Computed values

According to r2SCAN+rVV10, against HSE06's band edges, hydrogen at an interstitial site (Hᵢ) in half-Heusler ZrPtPb has a donor level below the CBM of 0.36 eV, an acceptor level above the VBM of 0.75 eV, a deepest defect transition level, from the nearer of the VBM and CBM of 0.36 eV and a defect formation energy of interstitial hydrogen in the +1 charge state for EF at the top of the valence band of 0.99 eV.